First-principles data

step CH₃OH* → CH₂OH* + H* on TMM-precovered Ru(10-15) (2.2 TMM/nm²), 1.35 nm² cell, tmm: trimethylenemethane | RPBE//rev-vdW-DF2 (remark: the layer rearranges into a lower form than its reference; the layer has a lower arrangement that the search missed; the barrier may be far too high, as the path may not begin at the reactant's lowest pose; counts from the reactant's rearranged layer; the top may be too high, as its layer is in a higher form than the reactant's; the search may have missed a lower arrangement of the layer) | transition-state energy relative to the adsorbed reactant: 0.59 eV | reverse activation barrier from the separately adsorbed products: 0.71 eV
CH₃CHCHCH₂* dissociation to CH₂CHCHCH₂* + H* at the (100) surface of iridium | optB88-vdW//rev-vdW-DF2 (remark: the same calculation in rev-vdW-DF2 missed its lab check) | transition-state energy relative to the adsorbed reactant: 0.46 eV
reaction Rh(C2H4)2(acac)* → Rh(C2H4)(acac)* + C2H4* on Rh(111) precovered with 23.5 B per nm², 1.57 nm² cell, acac: acetylacetonate | optB88-vdW//rev-vdW-DF2 (remark: the same calculation in rev-vdW-DF2 missed its lab check on clean surfaces' barriers; an adsorbed state may be short-lived; the layer has a lower arrangement that the search missed; the surface itself rearranges; the search may have missed a lower arrangement of the layer) | transition-state energy relative to the adsorbed reactant: 0.37 eV